Calculated properties

Calculations on NO/α-cristobalite SiO₂(101), surface groups: 2.4 OSiMe3 nm⁻² + 2.4 OH nm⁻² (coverage 0.61 × 10¹⁴ cm⁻², molecular state) with ωB97M-V//r²SCAN+rVV10 (remark: not checked against measurements; one of several forms of this termination; at best metastable, as a reacted form is lower in r2SCAN+rVV10) yield an adsorption energy (negative if bound) of -0.25 eV.

Calculations on the reaction O-[C3H9Si]* + HfCl4 → O-HfCl3* + [C3H9Si]Cl at a full inhibitor layer of (dimethylamino)trimethylsilane (bound by SiMe3(NMe2) + H* → SiC3H9* + C2H7N; 3.4 per nm²) on amorphous InGaZnO4 with 6.9 OH per nm² (1.16 nm² cell, gas at 10 Pa) with transition-state theory on optB88-vdW//r²SCAN+rVV10 (remark: not checked against measurements; one patch of a glass that a learned potential made; the slab has a lower form; with estimated vibrations) yield a log10(net TOF / s⁻¹) at 150 °C, without competing reactions of -20.2, a log10(net TOF / s⁻¹) at 250 °C, without competing reactions of -16.7 and a log10(net TOF / s⁻¹) at 350 °C, without competing reactions of -14.3.